PrB6 (Pm-3m): theory against experiment

Density
- calculated, PBE: 4.79 g/cm³
- calculated, PBEsol: 4.954 g/cm³
- calculated, r2SCAN: 4.81 g/cm³
- lab: 4.84 g/cm³ (cubic, theoretical density)
- lab: 4.85 g/cm³ (cubic, CsCl type)
- lab: 4.86 g/cm³
- lab: 4.851 g/cm³ (cubic)

Debye temperature
- calculated, MACE-MPA-0 (machine-learned potential): 663.4 K
- calculated, r2SCAN: 774 K
- lab: 730 K
- lab: 780 K (diffraction, x-ray)

Thermal expansion at 300 K
- calculated, PBEsol, fully quasi-harmonic: 6.8 10⁻⁶/K
- calculated, PBEsol, quasi-harmonic to first order: 6.5 10⁻⁶/K
- lab: 7.5 10⁻⁶/K (CaB6 type)